Computed values

* surface reaction OBO_ads → BO_ads + O_ads on single-crystal Mo(321): harmonic transition-state theory on rev-vdW-DF2 (remark: this method missed its lab check on barriers) log10 k_fwd (s⁻¹) at 200 °C 4.7, log10 k_fwd (s⁻¹) at 300 °C 6.2, log10 k_fwd (s⁻¹) at 400 °C 7.3, log10 of the reverse rate constant in s⁻¹ at 300 °C, per site at unit coverages 4.4
* reaction Ru(PhEt)(chd)* + O* → Ru(cyclo[CH2CHCHCHCHCH])(PhEt)* + OH* on Ru(0001), PhEt: ethylbenzene, chd: 1,3-cyclohexadiene: harmonic transition-state theory on r2SCAN+rVV10//rev-vdW-DF2 (remark: the same calculation in rev-vdW-DF2 missed its lab check on barriers) log10 of the forward rate constant in s⁻¹ at 200 °C, per site at unit coverages -8.5, log10 of the forward rate constant in s⁻¹ at 300 °C, per site at unit coverages -4.7, log10 of the forward rate constant in s⁻¹ at 400 °C, per site at unit coverages -2.1, log10 of the reverse rate constant in s⁻¹ at 300 °C, per site at unit coverages -20.6
* reaction Rh(EtCp)(cod)* + O* → Rh(cyclo[CH2CH2CHCHCH2CHCHCH])(EtCp)* + OH* on Rh(211), cod: 1,5-cyclooctadiene: harmonic transition-state theory on r2SCAN+rVV10//rev-vdW-DF2 (remark: the same calculation in rev-vdW-DF2 missed its lab check on barriers; the slab's lower magnetic state isn't used) log10 of the forward rate constant in s⁻¹ at 200 °C, per site at unit coverages -4.7, log10 of the forward rate constant in s⁻¹ at 300 °C, per site at unit coverages -1.5, log10 of the forward rate constant in s⁻¹ at 400 °C, per site at unit coverages 0.8, log10 of the reverse rate constant in s⁻¹ at 300 °C, per site at unit coverages -12.9
* surface reaction CH2C(CH2)OH_ads → CH2C(CH2)O_ads + H_ads on single-crystal Ir(111): harmonic transition-state theory on RPBE//rev-vdW-DF2 log10 k_fwd (s⁻¹) at 200 °C 7.9, log10 k_fwd (s⁻¹) at 300 °C 8.7, log10 k_fwd (s⁻¹) at 400 °C 9.3, log10 of the reverse rate constant in s⁻¹ at 300 °C, per site at unit coverages 5.7
* Al(CH3)F2* → Al(CH3)F* + F* on Al/Ni-terminated NiAl(110): harmonic transition-state theory on RPBE//rev-vdW-DF2 log10 k_fwd (s⁻¹) at 200 °C 6.3, log10 k_fwd (s⁻¹) at 300 °C 7.5, log10 k_fwd (s⁻¹) at 400 °C 8.4, log10 of the reverse rate constant in s⁻¹ at 300 °C, per site at unit coverages 11.8, log₁₀ of the surface reaction probability per collision from the gas phase at 300 °C -1.8